{"compound": "GaMo2Zn3", "space_group": "P63/mmc", "method": "DFT-r2SCAN", "V/N [Å³ per atom]": 13.9}